Calculated properties

With DFT (r2SCAN), we obtain for Sn substituting for Cd in zinc-blende cadmium telluride (in the q = 0 charge state) a net atomic charge from Bader analysis for one Te atom 3.0 Å from the center of the defect of -0.62 e, a Te Bader charge averaged over 3 atoms located 3.1 Å from the center of the defect of -0.62 e, a Cd Bader charge averaged over 12 atoms located 4.7 Å from the center of the defect of 0.59 e and a Te Bader charge averaged over 4 atoms located 5.4 Å from the center of the defect of -0.60 e.